Calculated properties

formula  space group  case  theory  theoretical energy band gap [eV]
RbLiPbF6  P312  on the lattice of RbLiGeF6  evGW@r2SCAN  8.74